DFT results

With DFT-r2SCAN, we obtain for ordered Sn₀.₂₅Si₀.₇₅ (Imm2) a volume of 23.4 Å³/atom.
With DFT-r2SCAN, we obtain for NbTaAlLaO₈ (P2) (remark: doubtful: the cell and its end members may not have kept one structure) a LaAlTa₂O₈–LaAlNb₂O₈ mixing energy (P2 endmembers as reference) of -1.331 meV per atom.
Calculations on substitutional zinc on the arsenic site (ZnAs) in AlAg₂AsS₄ (P1) (on 1 of 4 sublattice sites) with optB88-vdW (remark: doubtful: it includes the strain energy of another functional's geometry) yield a substitution energy of -1.44 eV.
Calculations on Ga₃PtY₃ (P-1) with DFT-PBEsol yield a N(E) within ~0.4 eV of E_F of 0.726 states/eV per atom.
Calculations on an atomically thin sheet of MoMgF₆ (C2/m) (layer count 1) with rVV10 yield an E_vac − E_CBM of 6.25 eV.
Calculations on substitutional manganese on the iron site (MnFe) in Ga₂Co₃Fe (P-3m1) (with 25% manganese) with HISS (remark: doubtful: the run may have ended in a false, metastable or unconverged electronic or spin state) yield a N(E) within ~0.4 eV of E_F of 0.421 states/eV per atom, a spin polarization near the Fermi level of -46.86 % and a net spin magnetization integrated over the cell of 28.53 Bohr magnetons.
With BEEF-vdW, we obtain for a neutral Fe-on-Ga antisite in Fe6Ga2B (P31m) (27-atom cell, from the pure elements) (remark: doubtful: it includes the strain energy of another functional's geometry) a formation energy E_f of 1.01 eV.
Calculations on a neutral vacancy on the hafnium sublattice (VHf) in InCuPtHf (F-43m) (cell size N_atoms = 32) with DFT-r2SCAN yield an average outward displacement of the defect's nearest neighbors of -0.563 Å and a largest displacement magnitude among host-lattice atoms of 1.196 Å.